PBEsol+SOC predicts that Sc4FeCo (P4/mmm) has a D(E) averaged from about 0.2 eV below to about 0.2 eV above EF of 0.700 states/eV per atom, a maximum local spin moment of 0.662 Bohr magnetons and a largest orbital moment magnitude on any atom of 0.031 Bohr magnetons.

BEEF-vdW gives KHCl2 (R-3m) a min. optical phonon freq. at Γ (imag. as negative) of -43.09 cm⁻¹.